crystal  space group  measured  functional  density [g/cm³]  energy above competing phases [meV/atom]  cohesive energy [eV/atom]
Ca₂Hf₇O₁₆  No. 148  density 8.346 g/cm³ (powder)  r2SCAN  8.64  3  7.51